First-principles data

Crystal, Space group, System, Theory, Remark, Result
IrO2, P42/mnm, -1% uniaxial strain along [100], SevenNet-0 (machine-learned potential), -, energy relative to the unstrained structure 0.273 meV atom⁻¹; uniaxial tensile stress (negative in compression) -0.784 GPa
Ga3AlN4, P3m1, -2.4% biaxial strain in the (0001) plane, DFT (r2SCAN), -, energy relative to the unstrained structure 19.84 meV atom⁻¹; mean in-plane stress σ∥ (positive = tensile) -11.96 GPa
antiperovskite Ti₃InN, -, "biaxial ε∥ = -2%, (001) plane", DFT (PBEsol), doubtful, energy relative to the unstrained structure 3.249 meV atom⁻¹
germanium(II) selenide, "R3̄m, rhombohedral", strained +2.4% in shear between [11̄00] and [112̄0], r²SCAN+rVV10, -, energy relative to the unstrained structure 1.888 meV atom⁻¹; shear stress 1.054 GPa
Co₂Ni₃Ag, "P4/mmm, tetragonal", "biaxial ε∥ = -1.5%, (001) plane", SevenNet-0 (machine-learned potential), -, energy relative to the unstrained structure 3.211 meV atom⁻¹; mean in-plane stress σ∥ (positive = tensile) -2.966 GPa
TeO3, R-3c, -0.8% uniaxial strain along [0001], DFT (PBEsol), -, energy relative to the unstrained structure 0.424 meV atom⁻¹; uniaxial tensile stress (negative in compression) -1.388 GPa
YSc₂InN₄, "Cmmm, orthorhombic", "biaxial ε∥ = +0.5%, (001) plane", PET-OMAD-S (machine-learned potential), -, energy relative to the unstrained structure 0.739 meV atom⁻¹; mean in-plane stress σ∥ (positive = tensile) 1.896 GPa
silicon monophosphide, "R3̄m, rhombohedral", "biaxial ε∥ = +1%, (0001) plane", rev-vdW-DF2, -, energy relative to the unstrained structure 2.438 meV atom⁻¹; mean in-plane stress σ∥ (positive = tensile) 1.880 GPa
tetragonal potassium metaniobate, -, uniaxially strained by -3% along [001], DFT (PBEsol), -, energy relative to the unstrained structure 6.133 meV atom⁻¹; uniaxial tensile stress (negative in compression) -5.838 GPa
strontium tin oxide, "Cmcm, orthorhombic", uniaxially strained by -0.8% along [100], CHGNet 0.3.0+D3(BJ) (machine-learned potential), -, energy relative to the unstrained structure 0.548 meV atom⁻¹; uniaxial tensile stress (negative in compression) -1.651 GPa
L12 Pd3Sn, Pm-3m, +3% biaxial strain in the (110) plane, MACE-MPA-0 (machine-learned potential), -, energy relative to the unstrained structure 21.97 meV atom⁻¹; mean in-plane stress σ∥ (positive = tensile) 6.871 GPa
ordered MgS₀.₅Se₀.₅, "R3̄m, rhombohedral", "(0001) biaxial strain, ε∥ = -3%, ε⊥ = 0", BEEF-vdW, -, energy relative to the unstrained structure 19.46 meV atom⁻¹; mean in-plane stress σ∥ (positive = tensile) -5.671 GPa
orthorhombic caesium lead bromide, -, uniaxially strained by +2.4% along [100], DFT (LDA), -, energy relative to the unstrained structure 1.056 meV atom⁻¹; uniaxial tensile stress (negative in compression) 0.401 GPa
Y₂TeSeF₂, "C2/m, monoclinic", "biaxial ε∥ = -0.5%, (010) plane", DFT (LDA), -, energy relative to the unstrained structure 0.533 meV atom⁻¹; mean in-plane stress σ∥ (positive = tensile) -0.803 GPa
LiCdPTe₄, "I4̄, tetragonal", "-2.4% [110] uniaxial strain, lateral dimensions fixed", PET-OMat-S (machine-learned potential), -, energy relative to the unstrained structure 1.406 meV atom⁻¹; uniaxial tensile stress (negative in compression) -0.525 GPa
ordered Cd₀.₇₅Zn₀.₂₅Se₀.₂₅Te₀.₇₅, "R3m, rhombohedral", "biaxial ε∥ = -1.5%, (101̄0) plane", Stillinger-Weber (force field), -, energy relative to the unstrained structure 3.908 meV atom⁻¹; mean in-plane stress σ∥ (positive = tensile) -1.354 GPa
CaO2, Pna21, "-3% biaxial strain in the (001) plane, other dimensions held", r²SCAN+D3(BJ)-ATM, -, energy relative to the unstrained structure 17.08 meV atom⁻¹; mean in-plane stress σ∥ (positive = tensile) -7.822 GPa
ZrSi₂C₃, "Imm2, orthorhombic", uniaxially strained by +3% along [010], AM05, -, energy relative to the unstrained structure 5.907 meV atom⁻¹; uniaxial tensile stress (negative in compression) 5.287 GPa
elemental silicon-III, -, "(001) biaxial strain, ε∥ = -2.4%, ε⊥ = 0", SCAN, -, energy relative to the unstrained structure 16.62 meV atom⁻¹; mean in-plane stress σ∥ (positive = tensile) -6.126 GPa
In2GaF5, I4mm, +1% uniaxial strain along [110], rVV10, -, energy relative to the unstrained structure 0.045 meV atom⁻¹; uniaxial tensile stress (negative in compression) 0.069 GPa
KNa2LaI6, R3, +0.5% biaxial strain in the (0001) plane, DFT (PBEsol), -, energy relative to the unstrained structure 0.105 meV atom⁻¹; mean in-plane stress σ∥ (positive = tensile) 0.080 GPa
1T-HfS2, P-3m1, +3% shear strain between [1-100] and [11-20], r²SCAN+rVV10, -, energy relative to the unstrained structure 3.901 meV atom⁻¹; shear stress 1.862 GPa
InSbS₃, "C2/m, monoclinic", "biaxial ε∥ = -0.5%, (100) plane", r²SCAN+D3(BJ), -, energy relative to the unstrained structure 0.420 meV atom⁻¹; mean in-plane stress σ∥ (positive = tensile) -0.563 GPa
Hg₆ZnS₂Se₅, "R3m, rhombohedral", strained +3.38% in shear between [0001] and [11̄00], DFT (PBEsol), -, energy relative to the unstrained structure 1.322 meV atom⁻¹; shear stress 0.467 GPa
δ-AuSn, -, uniaxially strained by +1% along [112̄0], SOGGA, "doubtful: the k-mesh, or the interpolation on it, may be too coarse", energy relative to the unstrained structure 0.003 meV atom⁻¹; uniaxial tensile stress (negative in compression) 0.206 GPa
MgCu2SnSe4, I-4, +4.5% shear strain between [110] and [001], PBEsol+D3, -, energy relative to the unstrained structure 4.281 meV atom⁻¹; shear stress 1.337 GPa
GaBP₂, "P3m1, trigonal", "biaxial ε∥ = +1.6%, (101̄0) plane", PET-OMAD-S (machine-learned potential), -, energy relative to the unstrained structure 5.922 meV atom⁻¹; mean in-plane stress σ∥ (positive = tensile) 3.719 GPa
K₂PtS₂, "Immm, orthorhombic", "biaxial ε∥ = +3%, (010) plane", DFT (PBEsol), -, energy relative to the unstrained structure 12.43 meV atom⁻¹; mean in-plane stress σ∥ (positive = tensile) 2.737 GPa
Na2LaScSeS3, Pm, "+2% biaxial strain in the (010) plane, other dimensions held", vdW-DF3-opt2, -, energy relative to the unstrained structure 5.792 meV atom⁻¹; mean in-plane stress σ∥ (positive = tensile) 1.964 GPa
CsPSSe₂, "Immm, orthorhombic", uniaxially strained by +0.8% along [100], PET-OMAD-S (machine-learned potential), -, energy relative to the unstrained structure 0.184 meV atom⁻¹; uniaxial tensile stress (negative in compression) 0.218 GPa
hexagonal WSi2, P6222, -1% biaxial strain in the (10-10) plane, DFT (r2SCAN), -, energy relative to the unstrained structure 4.660 meV atom⁻¹; mean in-plane stress σ∥ (positive = tensile) -5.688 GPa
Mg2Si, Fm-3m, "+2% uniaxial strain along [111], other dimensions held", vdW-DF3-opt2, -, energy relative to the unstrained structure 2.868 meV atom⁻¹; uniaxial tensile stress (negative in compression) 2.156 GPa